Simulation summary

Compound  Case  Functional  Remark  C 1s binding energy (referenced to the vacuum level of the adsorbate-free surface, calibrated to one measured line) [eV]
α-cristobalite SiO2(101) with 4.9 single silanols per nm²  C atom (in a molecule with no bond to the surface; bonded to H, 2 C and Hf; one of 10 alike) of intact adsorbed HfCp2Cl2, coverage 0.61 per nm²  r2SCAN ΔSCF on r2SCAN+rVV10 geometries  its lab check passed, but had no case like this  290.51